DFT results

Q: What does PBE0-D3(BJ) on r2SCAN+rVV10 geometries give for the reaction Si-O + HCl → Si-Cl + H-O of one molecule with one Si-O bond in porous OSG (SiCOH) network of composition Si₂₇C₁₈O₄₅H₅₄ with three Si atoms for every two methyl groups (at one 1.64 Å bond picked for a low transition state, with the attacked Si bonded to 3 O and 1 C, and the leaving O to 2 Si at an angle of 133° to the bond) (remark: the glass is a bond-switching model; a higher saddle may lie on the way)?
A: The calculated Γ-point band gap of the cell at the transition state is 7.06 eV.